Simulation summary

Within PET-OMat-S (machine-learned potential), AlB2PAs2 [Imm2] (+1.2% uniaxial strain along [010]) is found to have a volume of 16.2 Å³/atom.

Sc3InO4Cl2Br2 [Fmm2] was studied in r2SCAN+D3(BJ), where its formation energy equals -2.83 eV/atom.

Within CHGNet 0.3.0 (machine-learned potential), NiPt [R-3m] (remark: without LO-TO splitting) is found to have a highest zone-center phonon of 205 cm-1.

Within vdW-DF-cx, VRu2Si [Fm-3m] (at 10 GPa) (remark: not the ground state) is found to have a lowest optical phonon at the zone centre (negative if imaginary) of 248.7 cm⁻¹.

Within HSE, ordered Rb0.5Li0.5Cl [P4/nmm] is found to have a theoretical band gap of 6.15 eV.

epsilon-Mn4N (at p = 3 GPa) was studied in HSE, where its lowest optical phonon at the zone centre (negative if imaginary) equals 198.4 cm⁻¹.

CuAl6Ge2 [P-62m] was studied in OFR2, where its density of states within about 0.2 eV of the Fermi level equals 0.393 states/eV per atom.

Within HSE, RuB2 [Pmmn] is found to have a lowest optical phonon at the zone centre (negative if imaginary) of 150.9 cm⁻¹.